Calculated properties

With r²SCAN, we obtain for NaCa2Ga2N2F (Cmcm) a r2SCAN resistivity of a square wire of width 8 nm at 300 K, including any spin-orbit correction of 33.3 uOhm cm, a r2SCAN Drude scattering time τ of electrons at 300 K, including any SOC correction of 13.7 fs, a phonon-limited resistivity at 77 K from the Ziman formula (r2SCAN, including any spin-orbit correction) of 4.39 uOhm cm, a r2SCAN plasma energy including any spin-orbit correction of 3.84 eV, a d ln ρe-ph/dT at T = 300 K (r2SCAN, SOC-corrected where applicable) of 0.365 % per K and a resistivity anisotropy ρ_max/ρ_min of 83.31.

With r²SCAN, from the optical spectrum, we obtain for the lithium titanium oxide Li5Ti8O16 (No. 166) an intraband plasma frequency of 2.08 eV.

Calculations on the zirconium germanide ZrGe2 (No. 63) with r²SCAN yield an enthalpy of formation of -0.63 eV/atom.

Calculations on Ru2ZnGa4Ge (P42/m) (temperature: 600, bands: hse06, carriers: holes, doping: 19) with strained cells' levels (r²SCAN, without spin-orbit coupling) yield a hole deformation potential of 1.4 eV.